{"compound": "hemimorphite (Zn₄Si₂O₇(OH)₂·H₂O)", "method": "DFT-r2SCAN", "electron density of states mass [m_e]": 0.43, "effective density of conduction states at 300 K [per cm³]": 7e+18, "distance to the next conduction band [eV]": 3.45, "hole mass [m_e]": 4.9, "hole density of states mass [m_e]": 7.8, "effective density of valence states at 300 K [per cm³]": 5.4e+20}
{"compound": "BeN₄H₁₂Cl₂", "space_group": "Pna2₁", "method": "r2SCAN+rVV10", "electron density of states mass [m_e]": 0.46, "effective density of conduction states at 300 K [per cm³]": 7.8e+18, "distance to the next conduction band [eV]": 1.24, "hole mass [m_e]": 18, "hole density of states mass [m_e]": 16, "effective density of valence states at 300 K [per cm³]": 1.7e+21}
{"compound": "Cr₃Ca₅O₁₃", "space_group": "P1", "method": "r2SCAN+U", "electron density of states mass [m_e]": 11, "effective density of conduction states at 300 K [per cm³]": 8.6e+20, "distance to the next conduction band of its spin [eV]": 0.00, "distance to the conduction bottom of the other spin [eV]": 0.09, "hole mass [m_e]": 25, "hole density of states mass [m_e]": 12}
{"compound": "Sr2CoWO6", "space_group": "P21/c", "method": "r2SCAN+U", "electron density of states mass [m_e]": 2.4, "effective density of conduction states at 300 K [per cm³]": 9.6e+19, "distance to the next conduction band of its spin [eV]": 0.12, "hole mass [m_e]": 8.5, "hole density of states mass [m_e]": 12, "effective density of valence states at 300 K [per cm³]": 1e+21}
{"compound": "SrLaMnSnO6", "space_group": "P1", "method": "r2SCAN+U", "electron density of states mass [m_e]": 1.4, "effective density of conduction states at 300 K [per cm³]": 4e+19, "distance to the next conduction band of its spin [eV]": 0.76, "distance to the conduction bottom of the other spin [eV]": 1.59, "hole mass [m_e]": 1.0, "hole density of states mass [m_e]": 0.81}
{"compound": "C5H9ErN2O8", "space_group": "C2221", "method": "r2SCAN+rVV10", "electron density of states mass [m_e]": 8.4, "effective density of conduction states at 300 K [per cm³]": 6.1e+20, "distance to the next conduction band [eV]": 0.01, "hole mass [m_e]": 5.7, "hole density of states mass [m_e]": 6.7, "effective density of valence states at 300 K [per cm³]": 4.3e+20}
{"compound": "KAuNpTe3", "space_group": "Cmcm", "method": "r2SCAN+rVV10", "electron density of states mass [m_e]": 4.2, "effective density of conduction states at 300 K [per cm³]": 2.1e+20, "distance to the next conduction band of its spin [eV]": 0.01, "hole mass [m_e]": 1.2, "hole density of states mass [m_e]": 2.5, "effective density of valence states at 300 K [per cm³]": 1e+20}
{"compound": "Ca₃Se₂S", "space_group": "Immm", "method": "r2SCAN+rVV10", "electron density of states mass [m_e]": 0.99, "effective density of conduction states at 300 K [per cm³]": 2.5e+19, "distance to the next conduction band [eV]": 0.68, "hole mass [m_e]": 0.71, "hole density of states mass [m_e]": 0.79, "effective density of valence states at 300 K [per cm³]": 1.8e+19}
{"compound": "RhBa₆P₂Br₃", "space_group": "C2/m", "method": "r2SCAN+rVV10", "electron density of states mass [m_e]": 3.2, "effective density of conduction states at 300 K [per cm³]": 1.4e+20, "distance to the next conduction band [eV]": 0.12, "hole mass [m_e]": 6.6, "hole density of states mass [m_e]": 12, "effective density of valence states at 300 K [per cm³]": 1.1e+21}
{"compound": "BaAu2SnSe4", "space_group": "I222", "method": "r2SCAN+rVV10", "electron density of states mass [m_e]": 0.66, "effective density of conduction states at 300 K [per cm³]": 1.3e+19, "distance to the next conduction band [eV]": 1.22, "hole mass [m_e]": 0.50, "hole density of states mass [m_e]": 0.66, "effective density of valence states at 300 K [per cm³]": 1.3e+19}
{"compound": "AuK₃Se₂", "space_group": "R3̄c", "method": "r2SCAN+rVV10", "electron density of states mass [m_e]": 0.54, "effective density of conduction states at 300 K [per cm³]": 9.9e+18, "distance to the next conduction band [eV]": 0.80, "hole mass [m_e]": 5.4, "hole density of states mass [m_e]": 11, "effective density of valence states at 300 K [per cm³]": 9.6e+20}
{"compound": "Mn₃Zn₂O₈", "space_group": "Pmn2₁", "method": "r2SCAN+U", "electron density of states mass [m_e]": 2.9, "effective density of conduction states at 300 K [per cm³]": 1.3e+20, "distance to the next conduction band of its spin [eV]": 0.00, "distance to the conduction bottom of the other spin [eV]": 0.59, "hole mass [m_e]": 5.4, "hole density of states mass [m_e]": 4.6}
{"compound": "C12H22N4O10", "space_group": "P-1", "method": "r2SCAN+rVV10", "electron density of states mass [m_e]": 10, "effective density of conduction states at 300 K [per cm³]": 8.1e+20, "distance to the next conduction band [eV]": 0.17, "hole mass [m_e]": 4.7, "hole density of states mass [m_e]": 9.1, "effective density of valence states at 300 K [per cm³]": 6.9e+20}
{"compound": "UP₂O₆F₂", "space_group": "P3̄m1", "method": "r2SCAN+rVV10", "electron density of states mass [m_e]": 15, "effective density of conduction states at 300 K [per cm³]": 1.4e+21, "distance to the next conduction band of its spin [eV]": 0.05, "hole mass [m_e]": 22, "hole density of states mass [m_e]": 18, "effective density of valence states at 300 K [per cm³]": 1.9e+21}
{"compound": "MgFe₂O₄ (magnesium ferrite)", "space_group": "P4₁22", "method": "r2SCAN+U", "electron density of states mass [m_e]": 3.2, "effective density of conduction states at 300 K [per cm³]": 1.5e+20, "distance to the next conduction band of its spin [eV]": 0.06, "distance to the conduction bottom of the other spin [eV]": 0.31, "hole mass [m_e]": 4.3, "hole density of states mass [m_e]": 4.1}
{"compound": "K2CaCu6O2(AsO4)4", "space_group": "C2", "method": "DFT-r2SCAN", "electron density of states mass [m_e]": 6.9, "effective density of conduction states at 300 K [per cm³]": 4.6e+20, "distance to the next conduction band of its spin [eV]": 0.06, "hole mass [m_e]": 23, "hole density of states mass [m_e]": 8.8, "effective density of valence states at 300 K [per cm³]": 6.5e+20}